Calculated properties

SnGe2Se2Te (11-20) [P3m1], thickness t = 8.3 Å by DFT-r2SCAN -> ionization potential 5.02 eV
Fe2Ni3Zn [P4/mmm] by PET-OMat-S (machine-learned potential) -> bulk modulus 165 GPa
Sn2Si3GeN8 [Pm] by DFT-r2SCAN -> mean electron mass 0.35 electron masses
MgCdZn2O4 (11-20) [P3m1], thickness t = 6.6 Å by DFT-PBEsol -> electron affinity 4.42 eV
L12 AgPt3 [Pm-3m] by DFT-PBEsol -> energy of formation 0.03 eV per atom
Hf2GaSb3 [P-4m2], neutral antimony vacancy (V_{Sb}) (8-fold site), 24-atom simulation cell, with respect to the elemental phases by DFT-PBE (remark: doubtful: it includes the strain energy of another functional's geometry) -> defect formation energy 1.89 eV
InAl4Sb5 (100) [Imm2], thickness t = 6.7 Å by DFT-PBE -> surface energy 0.53 J/m²
In2AlGaSb4 [I-42m], Mg substituting for Ga, 1 in 4 by DFT-PBEsol -> lattice constant a 6.331 Å, lattice constant c 12.75 Å, mean distance from the doped site to its 4 nearest neighbours 2.765 Å, change in volume per atom 0.853 %
Cu2AgSn [Fm-3m] by WC -> density of states within about 0.4 eV of the Fermi level 0.222 states/eV per atom
Ge3N4 [I-43d], neutral fluorine interstitial (F_{i}), 28 atoms/cell by WC -> net spin moment of the cell 0.998 μB, largest spin moment on one atom 0.049 μB
In2Ga (010) [Fmmm], thickness t = 7.2 Å by DFT-PBEsol (remark: doubtful) -> density of states within about 0.2 eV of the Fermi level 0.460 states/eV per atom
rock-salt PbSe [Fm-3m], Cl substituting for Se, 1 in 16 by DFT-PBEsol -> substitution energy -0.28 eV